DFT results

a-InGaZnO4 (low density, 4.75 g/cc), O atom (bonded to 1 In and 2 Ga; 3.52 Å from the defect) at interstitial H (charge -1; as H on metal; nearest metals Ga at 1.5 Å and In at 3.3 Å) / LAK on r2SCAN geometries (remark: such values missed their lab check; a learned potential made the glass; usually not the lowest form at this charge) / oxygen-17 quadrupolar coupling C_Q 4.97 MHz